First-principles data

Task: estimate the r2SCAN meta-GGA result for WC<sub>2</sub> (space group R-3m, no. 166) (at the lattice parameters of WB<sub>2</sub>).
Answer: ⟨d<sub>NN</sub>⟩ 2.018 angstrom and average nearest-neighbor distance at the 3-coordinate C site 1.982 angstrom

Q: What does r2SCAN meta-GGA give for MgLuNO (space group P4/mmm, no. 123) (at the lattice parameters of MgScNO)?
A: The ⟨d<sub>NN</sub>⟩ is 2.185 angstrom and the average nearest-neighbor distance at the 6-coordinate Lu site is 2.197 angstrom.

Task: estimate the r²SCAN+D3(BJ) result for Y3H3I2ClBr3 (space group Cm) (on the lattice of Ac3H3I2ClBr3).
Answer: ⟨d<sub>NN</sub>⟩ 2.635 angstrom and average nearest-neighbor distance at the 3-coordinate Y site 2.398 angstrom

Task: estimate the DFT (PBEsol) result for RbTlO<sub>2</sub> (space group R-3m, no. 166) (at the lattice parameters of RbLaO<sub>2</sub>).
Answer: ⟨d<sub>NN</sub>⟩ 2.569 angstrom and average nearest-neighbor distance at the 6-coordinate Tl site 2.427 angstrom

Q: What does r2SCAN meta-GGA give for Cu<sub>2</sub>Al<sub>3</sub> (space group P-3m1, no. 164) ([11-20]–[0001] shear strain: +3.6%)?
A: The ⟨d<sub>NN</sub>⟩ is 2.451 angstrom, the smallest first-neighbour distance of copper is 2.446 angstrom and the longest Cu–X distance (X = first-shell neighbor) is 2.909 angstrom.

Task: estimate the r2SCAN meta-GGA result for TiZrMoIr (space group F-43m) (on the lattice of TiTaMoIr).
Answer: ⟨d<sub>NN</sub>⟩ 2.731 angstrom and average nearest-neighbor distance at the 8-coordinate Zr site 2.731 angstrom

Task: estimate the r2SCAN meta-GGA result for HfO<sub>2</sub> (space group Pbcn, no. 60) (at the lattice parameters of TiO<sub>2</sub>).
Answer: ⟨d<sub>NN</sub>⟩ 1.967 angstrom and average nearest-neighbor distance at the 6-coordinate Hf site 2.037 angstrom

Task: estimate the r2SCAN meta-GGA result for WN (space group P-62m, no. 189) (at the lattice parameters of TaN).
Answer: ⟨d<sub>NN</sub>⟩ 2.052 angstrom and mean first-shell distance ⟨R⟩ for the W site 2.140 angstrom

Q: What does HSE06 hybrid DFT give for PbZn3Se4 (space group P-43m) (on the lattice of PbZn3S4)?
A: The ⟨d<sub>NN</sub>⟩ is 2.444 angstrom and the average nearest-neighbor distance at the 3-coordinate Se site is 2.399 angstrom.

Task: estimate the r2SCAN meta-GGA result for AlB4N3P2 (space group R3m) (-3% biaxial strain in the (0001) plane, other dimensions held).
Answer: ⟨d<sub>NN</sub>⟩ 1.692 angstrom, smallest first-neighbour distance of boron 1.537 angstrom and longest B–X distance (X = first-shell neighbor) 1.945 angstrom

Q: What does HSE06+D3 give for SbSeCl (space group C2/m, no. 12) (+3% (100) biaxial strain, out-of-plane dimension fixed)?
A: The ⟨d<sub>NN</sub>⟩ is 2.660 angstrom, the smallest first-neighbour distance of selenium is 2.592 angstrom and the longest Se–X distance (X = first-shell neighbor) is 2.794 angstrom.

Q: What does HSE06 hybrid DFT give for Zn<sub>2</sub>GaPN<sub>4</sub> (space group I-4, no. 82) (+3% (001) biaxial strain, out-of-plane dimension fixed)?
A: The ⟨d<sub>NN</sub>⟩ is 1.817 angstrom, the smallest first-neighbour distance of gallium is 1.964 angstrom and the longest Ga–X distance (X = first-shell neighbor) is 1.964 angstrom.

Task: estimate the DFT (PBEsol) result for AgSbSe2 (space group Pnma) (on the lattice of AgSbS2).
Answer: ⟨d<sub>NN</sub>⟩ 2.532 angstrom and mean first-shell distance ⟨R⟩ for the Se site 2.588 angstrom

Task: estimate the r2SCAN meta-GGA result for ordered Hg<sub>0.8</sub>Cd<sub>0.2</sub>S (space group R3m, no. 160) (at the lattice parameters of Hg<sub>4</sub>ZnS<sub>5</sub>).
Answer: ⟨d<sub>NN</sub>⟩ 2.515 angstrom and average nearest-neighbor distance at the 4-coordinate Cd site 2.507 angstrom

Task: estimate the r2SCAN meta-GGA result for YTiPO (space group P4/nmm, no. 129) (at the lattice parameters of YRuPO).
Answer: ⟨d<sub>NN</sub>⟩ 2.324 angstrom and average nearest-neighbor distance at the 4-coordinate Ti site 2.423 angstrom

Q: What does HSE06 hybrid DFT give for Rb<sub>3</sub>AuBr<sub>2</sub> (space group Immm, no. 71) (at the lattice parameters of Rb<sub>3</sub>AuI<sub>2</sub>)?
A: The ⟨d<sub>NN</sub>⟩ is 3.633 angstrom and the average nearest-neighbor distance at the 6-coordinate Br site is 3.659 angstrom.